Simulation summary

| compound | space group | system | method | theoretical band gap E<sub>g</sub> [eV] |
|---|---|---|---|---|
| Ga<sub>2</sub>Mg<sub>3</sub>CdAg<sub>2</sub>S<sub>8</sub> | No. 1 | external pressure of 8 GPa | HSE06 hybrid DFT | 3.47 |
| Mn3Zn11 | Immm | -1% biaxial strain in the (001) plane | r2SCAN meta-GGA | 0.00 |